First-principles data

crystal  space group  system  functional  remark  electron effective mass m* [m_0]
MgZn3STe3  Amm2, no. 38  under uniaxial strain of -1% in the [100] direction  BLYP  doubtful: the differences between the cells may be largely numerical noise or rounding  0.11
In5AlP5Sb  Pmm2, no. 25  +2% [100] uniaxial strain, lateral dimensions fixed  DFT (r2SCAN)  -  0.07
ZnPbSeTe  P3m1, no. 156  -  DFT-PBEsol  -  0.42
In2AlGa3Se6  P1, no. 1  chemically ordered, P1  rev-vdW-DF2  -  0.20